Within r²SCAN, an In atom (with a share of the trapped electrons; neighbours O at 2.11, 2.19, 2.23 and 2.33 Å; nearest metal Ga at 2.85 Å; 2.25 Å from the defect) at an O vacancy (charge 0; the missing O was bonded to 2 In, 1 Ga and 1 Zn; nearest metals Ga at 1.5 Å, Zn at 2.2 Å, In at 2.3 Å, In at 2.8 Å and Ga at 3.3 Å) in melt-quenched amorphous InGaZnO4 (quench rate 270 K/ps) (remark: such values missed their lab check, which had only other elements; a learned potential made the glass) is found to have a quadrupole coupling C_Q of ¹¹⁵In of -183 MHz and a field-gradient asymmetry η of 0.33.
Within LAK on r2SCAN geometries, an In atom (bonded to 6 O; 3.92 Å from the defect) at an O vacancy holding one H (charge +1; as H on metal; the missing O was bonded to 3 In and 1 Ga; nearest metals In at 2.1 Å, Ga at 2.1 Å, In at 2.4 Å, In at 2.6 Å and In at 3.3 Å) in amorphous In-Ga mixed oxide with a molar In-to-Ga ratio of 2:1 (remark: such values missed their lab check, which had only other elements; a learned potential made the glass) is found to have a quadrupole coupling C_Q of ¹¹⁵In of 116 MHz.
An In atom (bonded to 6 O; 3.94 Å from the defect) at an O vacancy holding one H (charge -1; as H on metal; the missing O was bonded to 1 Ga and 2 Zn; nearest metals Zn at 2.0 Å, Zn at 2.0 Å, Ga at 2.1 Å, In at 2.6 Å and Ga at 3.3 Å) in amorphous mixed oxide of indium, gallium and zinc in the atomic proportions 5:1:3 was studied in r²SCAN (remark: such values missed their lab check, which had only other elements; a learned potential made the glass; metals trap two of the electrons, and in HSE06 such forms are almost never as stable as charge +1), where its quadrupole coupling C_Q of ¹¹⁵In equals 144 MHz and its field-gradient asymmetry η equals 0.74.
An In atom (bonded to 5 O; 2.76 Å from the defect) at an O vacancy holding one H (charge -1; as H on metal; the missing O was bonded to 3 In and 1 Zn; nearest metals Zn at 1.7 Å, In at 2.1 Å, In at 2.4 Å, In at 2.5 Å and In at 3.5 Å) in amorphous mixed oxide of indium, gallium and zinc in the atomic proportions 3:1:2 was studied in r²SCAN (remark: such values missed their lab check, which had only other elements; a learned potential made the glass; it may ionize in a larger cell; metals trap two of the electrons, and in HSE06 such forms are almost never as stable as charge +1), where its quadrupole coupling C_Q of ¹¹⁵In equals -236 MHz and its field-gradient asymmetry η equals 0.20.